Calculated properties

## BaSb3 (C2/m)
DFT (r2SCAN) results
net magnetization: 0.0 Bohr magnetons per atom